Computed values

(101) face of alpha-cristobalite SiO2 carrying 4.9 hydroxyls per square nanometre as single silanols, I atom (bonded to Al; accepting an H bond from O; one of 3 alike) of intact adsorbed AlI3, adsorbate coverage of 0.61 per nm²
functional: PBEsol ΔSCF on r2SCAN+rVV10 geometries
remark: its lab check passed, but had no case like this
binding energy Eb of the iodine 3d5/2 level with respect to the vacuum level of the surface without adsorbates (calibrated to one measured line): 625.66 eV

clean Ru(0001), I atom (bonded to Ti, and to Ru of the surface; one of 2 alike) of intact adsorbed TiI4, adsorbate coverage of 0.99 per nm²
functional: RPBE ΔSCF on r2SCAN+rVV10 geometries
remark: its lab check passed, but had no case like this; partly dissociated, with a bond stretched by over 18%; at best metastable, as a reacted form is lower
I 3d5/2 BE (vs. EF, one-point calibration to experiment): 619.68 eV

Ir(111) slab with a p(2×2) array of O adatoms in threefold fcc positions (¼ monolayer), I atom (bonded to Ti) of intact adsorbed TiI4, adsorbate coverage of 0.98 per nm²
functional: PBEsol ΔSCF on r2SCAN+rVV10 geometries
remark: its lab check passed, but had no case like this; at best metastable, as a reacted form is lower; a bond of the surface opens
I 3d5/2 BE (vs. EF, one-point calibration to experiment): 618.50 eV

hydroxylated wurtzite ZnO(0001), with 5.6 bridging OH per nm², I atom (bonded to Si) of intact adsorbed SiH2I2, coverage 0.92 per nm²
functional: r2SCAN ΔSCF on r2SCAN+rVV10 geometries
remark: its lab check passed, but had no case like this; the slab has an unscreened polarization field; the slab's own field lowers the top's lines by roughly 0.2 eV against the substrate's; at best metastable, as a reacted form is lower; a bond of the surface opens
binding energy Eb of the iodine 3d5/2 level with respect to the vacuum level of the surface without adsorbates (calibrated to one measured line): 623.31 eV

clean (010)-oriented NiSi surface (Pnma convention, b shorter than a and c), I atom (bonded to Si, and to Ni of the surface) of intact adsorbed SiI4, adsorbate coverage of 0.89 per nm²
functional: RPBE ΔSCF on r2SCAN+rVV10 geometries
remark: its lab check passed, but had no case like this; the thin slab distorts; the surface is metastable, as it has a lower form; partly dissociated, with a bond stretched by over 18%; at best metastable, as a reacted form is lower
I 3d5/2 BE (vs. EF, one-point calibration to experiment): 619.64 eV

hydroxylated monoclinic HfO2(-111), with 2.3 terminal OH and 2.3 bridging OH per nm², I atom (bonded to H, and to Hf of the surface) of intact adsorbed HI, coverage 0.76 per nm²
functional: PBEsol ΔSCF on r2SCAN+rVV10 geometries
remark: its lab check passed, but had no case like this; at best metastable, as a reacted form is lower
binding energy Eb of the iodine 3d5/2 level with respect to the vacuum level of the surface without adsorbates (calibrated to one measured line): 626.23 eV